Simulation summary

crystal & symmetry & method & volume per atom [Å³/atom] \\
\hline
MoSe2 & P21/m & r2SCAN+D3(BJ) & 21.3 \\